DFT results

reduced-density amorphous InGaZnO4 (ρ = 5.53 g cm⁻³), O atom (bonded to 2 Ga and 1 Zn; 2.87 Å from the defect) at an O vacancy holding one H (charge -1; as H on metal; the missing O was bonded to 1 In and 2 Ga; nearest metals Ga at 1.6 Å, In at 2.3 Å, Ga at 2.6 Å, Zn at 3.5 Å and Ga at 3.5 Å) by DFT (r2SCAN) (remark: not checked against measurements; a learned potential made the glass; metals trap two of the electrons, and in HSE06 such forms are almost never as stable as charge +1; includes a lasting rearrangement of the glass; without the cell's charged background, about 0.2 eV higher per unit of positive charge; with the core hole its sign may differ) → initial-state O 1s binding-energy shift (relative to its element's mean in the defect-free film) 0.30 eV, initial-state O 1s binding-energy shift (relative to the same atom without the defect) 0.00 eV
amorphous In-Ga-Zn oxide (In:Ga:Zn = 2:1:1), O atom (bonded to 3 In and 1 Ga; 2.90 Å from the defect) at an O vacancy holding one H (charge +1; as H on metal; the missing O was bonded to 4 In; nearest metals In at 2.0 Å, In at 2.3 Å, In at 2.5 Å, In at 2.7 Å and In at 3.6 Å) by DFT (r2SCAN) (remark: not checked against measurements; a learned potential made the glass; without the cell's charged background, about 0.2 eV higher per unit of positive charge; with the core hole its sign may differ) → initial-state O 1s binding-energy shift (relative to its element's mean in the defect-free film) 0.34 eV, initial-state O 1s binding-energy shift (relative to the same atom without the defect) 0.11 eV
amorphous In-Ga-Zn-O (In:Ga:Zn = 5:1:6), O atom (bonded to 2 In and 2 Zn; 3.16 Å from the defect) at an O vacancy (charge 0; the missing O was bonded to 3 In and 1 Zn; nearest metals In at 1.5 Å, Zn at 1.8 Å, In at 2.3 Å, In at 2.9 Å and Zn at 3.3 Å) by DFT (r2SCAN) (remark: not checked against measurements; a learned potential made the glass; with the core hole its sign may differ) → initial-state O 1s binding-energy shift (relative to its element's mean in the defect-free film) 0.12 eV, initial-state O 1s binding-energy shift (relative to the same atom without the defect) 0.06 eV
amorphous In-Ga oxide (In:Ga = 3:1), O atom (bonded to 4 In; 3.56 Å from the defect) at interstitial H (charge +1; as a hydroxyl; nearest metals In at 2.6 Å, In at 2.7 Å, In at 2.8 Å, Ga at 2.9 Å and In at 3.5 Å) by DFT (r2SCAN) (remark: not checked against measurements; a learned potential made the glass; without the cell's charged background, about 0.2 eV higher per unit of positive charge; with the core hole its sign may differ) → initial-state O 1s binding-energy shift (relative to its element's mean in the defect-free film) 0.06 eV, initial-state O 1s binding-energy shift (relative to the same atom without the defect) 0.14 eV
amorphous In-Ga-Zn-O (In:Ga:Zn = 3:1:1), O atom (bonded to 3 In and 1 Zn; 3.00 Å from the defect) at interstitial H (charge -1; as H on metal; nearest metals Zn at 1.7 Å, In at 1.9 Å, Zn at 2.5 Å, Ga at 3.0 Å and In at 3.1 Å) by DFT (r2SCAN) (remark: not checked against measurements; a learned potential made the glass; usually not the lowest form at this charge; without the cell's charged background, about 0.2 eV higher per unit of positive charge; with the core hole its sign may differ) → initial-state O 1s binding-energy shift (relative to its element's mean in the defect-free film) 0.00 eV, initial-state O 1s binding-energy shift (relative to the same atom without the defect) -0.21 eV
amorphous In-Ga-Zn oxide (In:Ga:Zn = 3:2:1), O atom (neighbours Ga at 1.83 Å (which has 4 O), In at 2.18 Å (5 O), In at 2.21 Å (5 O); 2.43 Å from the defect) at interstitial H (charge -1; as H on metal; nearest metals Ga at 1.6 Å, In at 2.5 Å, In at 2.7 Å, Ga at 3.2 Å and Ga at 3.3 Å) by DFT (r2SCAN) (remark: not checked against measurements; a learned potential made the glass; usually not the lowest form at this charge; includes a lasting rearrangement of the glass; without the cell's charged background, about 0.2 eV higher per unit of positive charge; with the core hole its sign may differ) → initial-state O 1s binding-energy shift (relative to its element's mean in the defect-free film) 0.00 eV, initial-state O 1s binding-energy shift (relative to the same atom without the defect) -0.76 eV
amorphous In-Ga-Zn-O (In:Ga:Zn = 3:1:2), O atom (bonded to 1 Ga and 3 Zn; 3.78 Å from the defect) at interstitial H (charge -1; as H on metal; nearest metals Zn at 1.7 Å, Ga at 1.8 Å, In at 2.6 Å, Ga at 3.2 Å and Zn at 3.2 Å) by DFT (r2SCAN) (remark: not checked against measurements; a learned potential made the glass; usually not the lowest form at this charge; without the cell's charged background, about 0.2 eV higher per unit of positive charge; with the core hole its sign may differ) → initial-state O 1s binding-energy shift (relative to its element's mean in the defect-free film) 0.05 eV, initial-state O 1s binding-energy shift (relative to the same atom without the defect) -0.48 eV
amorphous In-Ga-Zn-O (In:Ga:Zn = 2:3:1), O atom (bonded to 3 Ga; 3.73 Å from the defect) at an O vacancy holding one H (charge +1; as H on metal; the missing O was bonded to 1 In and 2 Ga; nearest metals Ga at 2.0 Å, In at 2.0 Å, Ga at 2.4 Å, Ga at 3.5 Å and Zn at 3.5 Å) by DFT (r2SCAN) (remark: not checked against measurements; a learned potential made the glass; without the cell's charged background, about 0.2 eV higher per unit of positive charge; with the core hole its sign may differ) → initial-state O 1s binding-energy shift (relative to its element's mean in the defect-free film) -0.81 eV, initial-state O 1s binding-energy shift (relative to the same atom without the defect) 0.02 eV
a-Ga2O3, O atom (bonded to 4 Ga; 3.14 Å from the defect) at interstitial H (charge -1; as a hydroxyl; nearest metals Ga at 2.6 Å, Ga at 2.6 Å, Ga at 2.8 Å, Ga at 2.8 Å and Ga at 2.9 Å) by DFT (r2SCAN) (remark: not checked against measurements; a learned potential made the glass; metals trap two of the electrons, and in HSE06 such forms are almost never as stable as charge +1; without the cell's charged background, about 0.2 eV higher per unit of positive charge; with the core hole its sign may differ) → initial-state O 1s binding-energy shift (relative to its element's mean in the defect-free film) 0.01 eV, initial-state O 1s binding-energy shift (relative to the same atom without the defect) 0.14 eV
amorphous In-Ga-Zn-O (In:Ga:Zn = 1:3:2), O atom (bonded to 2 In and 2 Zn; to 2 In and 1 Zn without the defect; 3.82 Å from the defect) at interstitial H (charge -1; as a hydroxyl; nearest metals Ga at 2.4 Å, Ga at 2.5 Å, Zn at 2.6 Å, Zn at 2.7 Å and In at 2.8 Å) by DFT (r2SCAN) (remark: not checked against measurements; a learned potential made the glass; metals trap two of the electrons, and in HSE06 such forms are almost never as stable as charge +1; without the cell's charged background, about 0.2 eV higher per unit of positive charge; with the core hole its sign may differ) → initial-state O 1s binding-energy shift (relative to its element's mean in the defect-free film) 0.30 eV, initial-state O 1s binding-energy shift (relative to the same atom without the defect) 0.61 eV
amorphous ternary oxide containing gallium and zinc in a mole ratio of 5 to 1, O atom (bonded to 3 Ga; 2.85 Å from the defect) at an O vacancy holding two H (charge 0; as two H on metals; the missing O was bonded to 3 Ga; nearest metals Ga at 1.6 Å, Ga at 2.0 Å, Ga at 2.1 Å, Ga at 3.5 Å and Ga at 3.5 Å) by DFT (r2SCAN) (remark: not checked against measurements; a learned potential made the glass; with the core hole its sign may differ) → initial-state O 1s binding-energy shift (relative to its element's mean in the defect-free film) 0.65 eV, initial-state O 1s binding-energy shift (relative to the same atom without the defect) 0.06 eV
amorphous In-Ga-Zn-O (In:Ga:Zn = 1:2:1), O atom (bonded to 3 Ga; 3.51 Å from the defect) at interstitial H (charge -1; as a hydroxyl; nearest metals Ga at 2.4 Å, In at 2.5 Å, Ga at 3.0 Å, In at 3.3 Å and Ga at 3.3 Å) by DFT (r2SCAN) (remark: not checked against measurements; a learned potential made the glass; metals trap two of the electrons, and in HSE06 such forms are almost never as stable as charge +1; includes a lasting rearrangement of the glass; without the cell's charged background, about 0.2 eV higher per unit of positive charge; with the core hole its sign may differ) → initial-state O 1s binding-energy shift (relative to its element's mean in the defect-free film) 0.34 eV, initial-state O 1s binding-energy shift (relative to the same atom without the defect) -0.03 eV
amorphous ternary oxide containing indium and gallium in a mole ratio of 1 to 2, O atom (bonded to 2 In and 2 Ga; 2.79 Å from the defect) at interstitial H (charge -1; as H on metal; nearest metals In at 1.8 Å, In at 2.0 Å, Ga at 2.8 Å, In at 3.0 Å and In at 3.6 Å) by DFT (r2SCAN) (remark: not checked against measurements; a learned potential made the glass; usually not the lowest form at this charge; includes a lasting rearrangement of the glass; without the cell's charged background, about 0.2 eV higher per unit of positive charge; with the core hole its sign may differ) → initial-state O 1s binding-energy shift (relative to its element's mean in the defect-free film) -0.19 eV, initial-state O 1s binding-energy shift (relative to the same atom without the defect) 0.26 eV
amorphous In-Ga-Zn oxide (In:Ga:Zn = 4:2:3), O atom (neighbours Zn at 1.88 Å (which has 4 O), In at 2.12 Å (6 O), In at 2.17 Å (6 O), In at 2.60 Å (5 O); 2.65 Å from the defect) at interstitial H (charge -1; as H on metal; nearest metals In at 1.9 Å, In at 1.9 Å, Zn at 3.5 Å, Zn at 3.5 Å and In at 3.6 Å) by DFT (r2SCAN) (remark: not checked against measurements; a learned potential made the glass; usually not the lowest form at this charge; includes a lasting rearrangement of the glass; without the cell's charged background, about 0.2 eV higher per unit of positive charge; with the core hole its sign may differ) → initial-state O 1s binding-energy shift (relative to its element's mean in the defect-free film) -0.47 eV, initial-state O 1s binding-energy shift (relative to the same atom without the defect) -0.38 eV
amorphous ternary oxide containing indium and zinc in a mole ratio of 1 to 1, O atom (bonded to 3 In and 1 Zn; 3.87 Å from the defect) at interstitial H (charge -1; as a hydroxyl; nearest metals Zn at 2.4 Å, Zn at 2.5 Å, In at 2.5 Å, In at 2.6 Å and In at 2.7 Å) by DFT (r2SCAN) (remark: not checked against measurements; a learned potential made the glass; it may ionize in a larger cell; metals trap two of the electrons, and in HSE06 such forms are almost never as stable as charge +1; includes a lasting rearrangement of the glass; without the cell's charged background, about 0.2 eV higher per unit of positive charge; with the core hole its sign may differ) → initial-state O 1s binding-energy shift (relative to its element's mean in the defect-free film) -0.18 eV, initial-state O 1s binding-energy shift (relative to the same atom without the defect) -0.07 eV
amorphous In-Zn oxide (In:Zn = 1:3), O atom (bonded to 4 Zn; 3.73 Å from the defect) at an O vacancy holding one H (charge +1; as H on metal; the missing O was bonded to 2 In and 2 Zn; nearest metals In at 2.1 Å, Zn at 2.2 Å, In at 2.5 Å, Zn at 2.7 Å and Zn at 2.7 Å) by DFT (r2SCAN) (remark: not checked against measurements; a learned potential made the glass; without the cell's charged background, about 0.2 eV higher per unit of positive charge; with the core hole its sign may differ) → initial-state O 1s binding-energy shift (relative to its element's mean in the defect-free film) -0.28 eV, initial-state O 1s binding-energy shift (relative to the same atom without the defect) -0.12 eV
amorphous In-Ga-Zn oxide (In:Ga:Zn = 1:3:6), O atom (bonded to 2 Ga and 1 Zn; 3.08 Å from the defect) at an O vacancy (charge 0; the missing O was bonded to 1 In, 1 Ga and 1 Zn; nearest metals Ga at 1.7 Å, In at 1.8 Å, Zn at 2.5 Å, Zn at 3.3 Å and Zn at 3.5 Å) by DFT (r2SCAN) (remark: not checked against measurements; a learned potential made the glass; with the core hole its sign may differ) → initial-state O 1s binding-energy shift (relative to its element's mean in the defect-free film) -0.08 eV, initial-state O 1s binding-energy shift (relative to the same atom without the defect) -0.15 eV